Simulation summary

formula & symmetry & case & theory & result \\
\hline
Zr2ON2 & C2/m & Ti on Zr's site & the study of a defect (r2SCAN, against HSE06's band edges) & defect formation energy E$_f$ (E$_F$ at midgap, most favorable chemical potentials) 0.45 eV \\
tetragonal ThMg$_2$Sn$_2$ & P4/mmm & - & r2SCAN & E$_{form}$ -0.3 eV per atom \\